InSb [F$\bar{4}$3m, no. 216], (111) slab, 18.9 Å slab, with a stepped cut in a cell of 9.27 × 9.27 Å at 60°, on one of the slab's two faces, for the Sb atom 1.47 Å below the outermost atom / r²SCAN (remark: may depend on the slab's thickness) / q$_{Bader}$: -0.55 e / shortest antimony-indium distance: 2.882 Å
AlSb [F-43m], (111) surface, 21.4 Å slab, with a stepped cut in a cell of 8.73 × 8.73 Å at 60°, on one of the slab's two faces, for the Sb atom 0.84 Å below the outermost atom / r²SCAN (remark: the clean faces are a reconstruction, which may need heat to form; may depend on the slab's thickness) / q$_{Bader}$: -1.49 e / shortest antimony-aluminum distance: 2.666 Å
MoP [P-6m2], (11-20) surface, WC-type structure, 16.2 Å slab, cut between atomic planes 1.62 Å apart, with Mo and P outermost on both sides, reconstructed in a cell of 3.18 × 11.21 Å, on one of the slab's two faces, for the Mo atom 0.66 Å below the outermost atom / r²SCAN (remark: r2SCAN probably overstates the clean faces' magnetism; may depend on the slab's thickness) / q$_{Bader}$: 0.76 e / nearest-neighbor Mo–P distance (smaller of 2 distinct values): 2.329 Å / d$_{min}$(Mo–P), higher of 2 distinct values: 2.33 Å
ZnO [P6$_3$mc, no. 186], (0001) slab, wurtzite structure, 20.9 Å slab, with a stepped cut in a cell of 6.48 × 6.48 Å at 60°, on one of the slab's two faces, for the O atom 0.24 Å below the outermost atom / r²SCAN (remark: may depend on the slab's thickness) / q$_{Bader}$: -1.25 e / shortest oxygen-zinc distance: 1.927 Å
HfSi$_2$ [Cmcm, no. 63], (110) slab, C49 structure, axes c < a < b, 17.7 Å slab, cut between atomic planes 0.70 Å apart, with Si outermost on both sides, reconstructed in a cell of 3.64 × 15.05 Å, on one of the slab's two faces, for the Si atom 0.61 Å below the outermost atom / r²SCAN (remark: r2SCAN probably overstates the clean faces' magnetism; may depend on the slab's thickness; the slab may have begun to change phase, so it may depend on the thickness) / q$_{Bader}$: -0.66 e / smaller of the 2 distinct shortest Si–Si distances: 2.325 Å / d$_{min}$(Si-Si), higher of 2 distinct values: 2.328 Å / local magnetic moment: 0.00 μB